argutite (GeO2), Au_i | r²SCAN with HSE06 band edges (remark: a lower state may be missing; spin-orbit coupling matters here, and is left out; less sure for a partly filled d or f shell; an unsure finite-size correction; the host's gap may be too narrow) | (4+/3+) charge transition level above the VBM 0.73 eV | (4+/3+) charge transition level below the CBM 3.03 eV | (3+/2+) charge transition level above the VBM 1.22 eV | (3+/2+) charge transition level below the CBM 2.54 eV
reaction Hf(NH2)(Cp)* → Hf(NH2)* + (Cp)* on Hf/N-terminated HfN(100) | harmonic transition-state theory on optB88-vdW//rev-vdW-DF2 (remark: the same calculation in rev-vdW-DF2 missed its lab check on barriers; the saddle has no imaginary mode on a rigid slab; close to its periodic image, so may depend on the cell's size; DFT didn't follow the whole path) | log10(k_f/s⁻¹) at 200 °C -4.7 | log10(k_f/s⁻¹) at 300 °C -1.6 | log10(k_f/s⁻¹) at 400 °C 0.6 | log10 k_b (s⁻¹ per site, unit coverages) at 300 °C 7.9